formula  space group  system  theory  remark  result
AgCoO₂  R-3m, rhombohedral  +1.5% strain along the [0001] axis, no transverse cell relaxation  r2SCAN  without LO-TO splitting  highest phonon wavenumber at q = 0 (without LO–TO splitting) 644 cm⁻¹
CsKPtCl₃Br₃  R3m, rhombohedral  -  HSE06@PBE  -  calculated minimum direct band gap 2.782 eV
TiMoCoAl₅  P4/mmm, tetragonal  -  PBE  -  density ρ 4.767 g/cc; mean nearest-neighbor separation 2.649 Å; lattice parameter a 3.746 Å; c lattice constant 8.384 Å; Mo-site bond length averaged over the 12 nearest neighbours 2.791 Å
Sr7CaTi8O24  Pm-3m  +1% biaxial strain in the (111) plane  rigid-ion Morse (force field)  -  E_strained − E_unstrained 2.767 meV/atom; direction-averaged in-plane stress σip (positive for tension) 3.628 GPa